Simulation summary

| Compound | Symmetry | Case | Functional | Remark | Result |
|---|---|---|---|---|---|
| Zn₂PtSc₃ | P3̄m1, No. 164 | - | DFT (PBEsol) | - | in-plane ρλ product 11.73 10⁻¹⁶ Ω m²; c-axis resistivity–mean free path product 16.73 10⁻¹⁶ Ω m²; Voigt-Reuss-Hill Poisson ratio ν_VRH 0.315; aggregate compressional wave velocity VP 4.754 km/s; shear sound speed (polycrystalline) 2.469 km/s; Debye temperature ΘD from the average sound velocity 316.2 K |
| CaCo2Si2 | I4/mmm | +1% uniaxial strain along [110] | DFT (PBEsol) | without LO-TO splitting | highest Γ-point phonon frequency 399 cm^-1 |
| H₆O₂ICl | R3m, No. 160 | - | HSE06+D3 | - | theoretical energy band gap 5.66 eV |
| Ba₂RbO₆At | R3̄, No. 148 | - | hybrid DFT (HSE06) | - | conduction-band effective mass 0.69 m₀ |
| TaV5 | P-3m1 | - | r2SCAN+SOC | - | density of electronic states g(E) within roughly 0.2 eV on either side of the Fermi level 1.544 states/eV per atom |
| NiMoZrHf | P4mm, No. 99 | - | DFT-LDA | doubtful: it includes the strain energy of another functional's geometry | ΔHf -0.23 eV atom⁻¹ |
| PdTa₄ | Fmmm, No. 69 | - | HISS | - | theoretical energy band gap 0.00 eV |
| Ga₃CuAs₂Te₂ | P4̄m2, No. 115 | +1% biaxial strain in the (110) plane, other dimensions held | hybrid DFT (HSE06) | - | theoretical energy band gap 0.82 eV |
| VCs₂I₃F | Immm, No. 71 | +3% uniaxial strain along [010] | HISS | - | max. atomic spin moment ms 2.484 Bohr magnetons; energy difference ΔE with respect to the unstrained lattice 3.475 meV per atom; σ (uniaxial, tension positive) 0.963 GPa |
| Cd2Zn3Se3Te2 | R3m | -1% biaxial strain in the (11-20) plane | DFT (r2SCAN) | - | lowest optical phonon frequency at Γ (imaginary shown as negative) 24.25 cm^-1 |
| Zn4TeSe3 | P-43m | - | r2SCAN+D3(BJ)-ATM | - | conduction-band effective mass 0.13 m₀ |
| SnAuMn₃Mg | R3m, No. 160 | - | hybrid DFT (HSE06) | not the ground state; doubtful: the cell and its end members may not have kept one structure | ΔE_mix vs. F4̄3m MgMn₄Sn and F4̄3m MgAu₄Sn 120.8 meV per atom |